DFT results

| formula | symmetry | case | method | result |
|---|---|---|---|---|
| rhombohedral Al4C3 | R-3m | +4.5% biaxial strain in the (11-20) plane, other dimensions held | PBEsol | mean nearest-neighbour distance 2.022 Å; shortest C nearest-neighbour distance 1.990 Å; maximum first-shell bond length around carbon 2.302 Å |
| La2ScAlO6 | P4/mmm, tetragonal | - | LAK | formation enthalpy -3.67 eV/atom |